formula	symmetry	system	functional	remark	result
C	Fd-3m	substitutional Nb atom (NbC), 0 charge state, electron spin 1/2, approximately tetragonal (D2d) center	r2SCAN on HSE06 geometries	-	combined contribution of all carbon atoms to the net spin magnetisation 0.35 electrons; combined contribution of all niobium atoms to the net spin magnetisation 0.65 electrons
a single Sb adatom on Ti(0001)	-	-	DFT-PBEsol	not checked against measurements; the program warned about an electronic state	E_ads (vs. isolated atom, negative = bound) -4.837 eV
near-interface C_O plus H in an a-SiO2/a-InGaZnO4 stack	-	in the amorphous InGaZnO4, 6.7 Å away from interface 2	hybrid DFT (HSE06)	one site in one model; includes a wider rearrangement of the stack; an unsure charge correction; the passivant doesn't stay bonded at the defect; not checked against measurements	H binding energy at fixed charge state q = +5 (free-atom reference, positive = bound) 4.54 eV
Si	Fd-3m	interstitial Ar at the perfect 60° dislocation, Burgers vector 1/2⟨110⟩, line along ⟨110⟩, glide plane (111), core structure: glide set, with a 5/7 ring and its core atoms paired along the line, one defect per 15.4 Å of line	DFT (r2SCAN)	-	shortest interatomic distance from Ar in the bulk crystal (charge state 0) 2.55 Å; Löwdin partial charge of Ar in the bulk for the 0 charge state 0.30 e; defect-induced volume change upon relaxation in the bulk, charge 0 25.0 Å^3
cyclo[CH2CH2CHCHCH2CHCHCH] adsorbed on Al/Cu-terminated θ-CuAl2(101)	-	-	RPBE//rev-vdW-DF2	the same calculation in rev-vdW-DF2 missed its lab check	E_form using CH4 gas and H2 gas as references 9.99 eV
clean Pt(111)	-	ordered monolayer of the carboxylic acid C13H23F3O2 (R-COOH → RCOO* + ½ H2, R = 12,12,12-trifluorododecyl)	rev-vdW-DF2	this kind of calculation missed its lab check	optimal packing density among 3.75, 4.28 and 5 (lowest energy per molecule) 3.75 molecules/nm²
ordered Hf0.5Zr0.5O2	Pc	complex of a Ta substitutional on Hf and a Sc substitutional on Hf (TaHf–ScHf), polar orthorhombic phase, Hf and Zr in alternate (001) planes, charge +1, spin 1/2, about C1 symmetry, nucleus: O with 1 Hf at 2.02 Å, 1 Zr at 2.13 Å and 1 Sc at 2.15 Å, 2.68 Å from the atom with the most spin	r2SCAN on HSE06 geometries	-	¹⁷O nuclear quadrupole coupling e²Qq/h -0.69 MHz; integrated spin magnetization in the atom's Voronoi volume 0.079 electrons
product complex of the gas-phase silylation Co(acac)2 + SiH2Cl2 → Co(SiHCl2)(acac) + Hacac	-	quartet; Hacac: acetylacetone (enol), acac: acetylacetonate	ωB97X-D3(BJ)	-	r(H–O) for the bond made in the reaction 1.00 Å; Mayer bond order (MBO) of the H–O bond created during the reaction 0.90
interstitial H near the interface of SiO2 on the polar faces of GaN	-	1.6 Å into the amorphous SiO2 from interface 1, the Ga face, (0001), of GaN against SiO2, bonded to 1 O at charge +1, bonded to 1 Ga at charge -1	hybrid DFT (HSE06)	one site in one model; shallow levels aren't counted	energetically favoured charge state with EF at the top of the GaN valence band 1 e; most stable defect charge when the Fermi energy is at the bottom of the GaN conduction band -1 e
clean (010)-oriented β-Ga2O3 slab	-	ligand transfer O* + NbCl5 → O-NbCl4* + Cl*, which hands Cl to a top Ga atom (originally bonded to 3 O), in-plane supercell area: 1.37 nm2	rev-vdW-DF2//r2SCAN+rVV10	not checked against measurements; includes a rearrangement of the surface; the surface is metastable, as it has a lower form	E(product) − E(separated reactants) -3.85 eV
AlH(CH3)2 adsorbed on the Al/Ni-terminated (110) surface of NiAl precovered with 3.0 Me-amd per nm²	-	1.64 nm² cell, Me-amd: N,N'-dimethylacetamidinate	RPBE//rev-vdW-DF2	the same calculation in rev-vdW-DF2 missed its lab check on clean surfaces; the clean surface's cell may differ in width	ΔE_ads relative to the clean surface (positive = weaker adsorption) 2.53 eV
reaction Ni(CH2CHCH2)Cp(g) + 2 SiH3Cl(g) → NiSi(s) + CpH(g) + CH3CHCH2(g) + SiCl2(g) + 2 H2(g)	-	-	optB88-vdW//rev-vdW-DF2	this method missed its lab check, putting depositions too far uphill	ΔE_elec of reaction -0.74 eV; ΔrG at 200 °C, pi = 1 bar for every gas -1.99 eV; ΔrG at 300 °C, pi = 1 bar for every gas -2.25 eV; ΔrG at 400 °C, pi = 1 bar for every gas -2.52 eV